First-principles data

Q: What does harmonic transition-state theory on optB88-vdW//rev-vdW-DF2 give for the reaction Ru(PhEt)(chd)* → Ru(chd)* + PhEt* on Ru(0001) precovered with 3.8 NH per nm² (1.59 nm² cell, PhEt: ethylbenzene, chd: 1,3-cyclohexadiene) (remark: the same calculation in rev-vdW-DF2 missed its lab check on clean surfaces' barriers; any barrier to entering the layer is left out; may be too fast, as any rise to the separated fragments isn't counted)?
A: The log10 of the reaction probability per collision from the gas (300 °C, if the layer doesn't block it) is -3.6.